DFT results

Formula  Functional  Smallest cross-interface atomic separation [Å]  Interface dipole potential step ΔV [eV]
anti-ThCr2Si2-type La₂BiO₂(101)/fluorite CaF₂(110)  r2SCAN+rVV10  2.19  0.58
hexagonal Pd₂Si(10-10)/cubic ZrO₂(111)  r2SCAN+rVV10  1.76  0.95
cubic ZrB₁₂(100)/C-type Pr₂O₃(100)  r2SCAN+rVV10  1.28  0.88
B2 TbMg(100)/triclinic HfZrO₄(001) [baddeleyite (001)]  r2SCAN+rVV10  2.24  -0.92
tetragonal Hf₂Ge(101)/orthorhombic Ca₂Ga₂O₅(110)  r2SCAN+rVV10  2.00  1.14
cubic ZrMo₂(110)/rhombohedral RbHoSe₂(10-14)  r2SCAN+rVV10  2.67  1.27
P63/mmc Mg(10-11) on P21/m HfS3(001)  r2SCAN+rVV10  2.45  -0.76
hexagonal MnSb(10-11)/orthorhombic BaH₂(001)  r2SCAN+rVV10  1.90  2.14
cubic TmAu(110)/cubic Gd₂O₃(110)  r2SCAN+rVV10  2.11  2.20
P63/mmc Ti3Al(0001) on I41/amd BaCu2O2(100)  r2SCAN+rVV10  1.90  2.25
TaN(10-10) [P-6m2]/trigonal Te(10-10)  r2SCAN+rVV10  2.70  0.60
orthorhombic Cu₃Sn(100)/cubic Mg₂Sn(111)  r2SCAN+rVV10  2.64  1.65